We ran PET-MAD, harmonic, on a structure that the potential relaxed and DFT didn't on Ba2Ag4O3 (Cmcm) and found that its lowest Γ-point optical phonon frequency from a machine-learned potential (negative if imaginary) is 26 cm⁻¹, its highest Γ-point phonon frequency without LO-TO splitting (machine-learning potential) is 506 cm⁻¹, its minimum phonon frequency over cell-doubling q-points with a machine-learned interatomic potential (negative values denote imaginary frequencies) is -29 cm⁻¹, its frequency of the most unstable phonon mode with a machine-learned interatomic potential (negative, or 0 if all modes are stable) is -29 cm⁻¹ and its highest phonon wavenumber calculated with a machine-learning force field is 506 cm⁻¹.

When Ba1 O5 Ru2 (#160) is calculated with PET-OMat, harmonic, on a structure that the potential relaxed and DFT didn't, the lowest Γ-point optical phonon frequency from a machine-learned potential (negative if imaginary) is 57 cm⁻¹, the highest Γ-point phonon frequency without LO-TO splitting (machine-learning potential) is 678 cm⁻¹, the minimum phonon frequency over cell-doubling q-points with a machine-learned interatomic potential (negative values denote imaginary frequencies) is 26 cm⁻¹, the frequency of the most unstable phonon mode with a machine-learned interatomic potential (negative, or 0 if all modes are stable) is 0 cm⁻¹, the highest phonon wavenumber calculated with a machine-learning force field is 678 cm⁻¹ and the ⟨ωph⟩ (ML potential) is 316 cm⁻¹.

We ran PET-MAD, harmonic, on a structure that the potential relaxed and DFT didn't on PdHf2O6 (Pnma) and found that its lowest Γ-point optical phonon frequency from a machine-learned potential (negative if imaginary) is 79 cm⁻¹, its highest Γ-point phonon frequency without LO-TO splitting (machine-learning potential) is 763 cm⁻¹, its minimum phonon frequency over cell-doubling q-points with a machine-learned interatomic potential (negative values denote imaginary frequencies) is 47 cm⁻¹, its frequency of the most unstable phonon mode with a machine-learned interatomic potential (negative, or 0 if all modes are stable) is 0 cm⁻¹, its highest phonon wavenumber calculated with a machine-learning force field is 770 cm⁻¹ and its ⟨ωph⟩ (ML potential) is 385 cm⁻¹.

We ran PET-MAD, harmonic, on a structure that the potential relaxed and DFT didn't on Ba1 F8 W1 (#129) and found that its lowest Γ-point optical phonon frequency from a machine-learned potential (negative if imaginary) is 60 cm⁻¹, its highest Γ-point phonon frequency without LO-TO splitting (machine-learning potential) is 658 cm⁻¹, its minimum phonon frequency over cell-doubling q-points with a machine-learned interatomic potential (negative values denote imaginary frequencies) is 39 cm⁻¹, its frequency of the most unstable phonon mode with a machine-learned interatomic potential (negative, or 0 if all modes are stable) is 0 cm⁻¹, its highest phonon wavenumber calculated with a machine-learning force field is 661 cm⁻¹ and its ⟨ωph⟩ (ML potential) is 303 cm⁻¹.

We ran PET-OMat, harmonic, on a structure that the potential relaxed and DFT didn't on Ba2 F7 Mn1 (#108) and found that its lowest Γ-point optical phonon frequency from a machine-learned potential (negative if imaginary) is 51 cm⁻¹, its highest Γ-point phonon frequency without LO-TO splitting (machine-learning potential) is 586 cm⁻¹, its minimum phonon frequency over cell-doubling q-points with a machine-learned interatomic potential (negative values denote imaginary frequencies) is -28 cm⁻¹, its frequency of the most unstable phonon mode with a machine-learned interatomic potential (negative, or 0 if all modes are stable) is -28 cm⁻¹ and its highest phonon wavenumber calculated with a machine-learning force field is 621 cm⁻¹.